1. 2H-AlN, P atom occupying a N lattice site (P_N), charge +1, spin 1/2, about C3v symmetry, nucleus: Al with 4 N at 1.88 to 1.90 Å, 3.63 Å from the atom with the most spin, mean of 6 alike: hybrid DFT (HSE06) (remark: the isotropic part lacks core polarization) smallest-magnitude principal value of the ²⁷Al hyperfine tensor -1.30 MHz, principal ²⁷Al hyperfine coupling of second-largest magnitude -2.14 MHz, principal ²⁷Al hyperfine coupling of largest magnitude -2.24 MHz
2. α-Al₂O₃ (space group R3̄c, #167), La atom occupying an Al lattice site (La_Al), charge +2, spin 1, about C1 symmetry, nucleus: Al with 5 O at 1.78 to 2.01 Å, 2.25 Å from the atom with the most spin, mean of 2 alike: hybrid DFT (HSE06) (remark: the isotropic part lacks core polarization) smallest-magnitude principal value of the ²⁷Al hyperfine tensor -9.66 MHz, principal ²⁷Al hyperfine coupling of second-largest magnitude -9.98 MHz, principal ²⁷Al hyperfine coupling of largest magnitude -10.4 MHz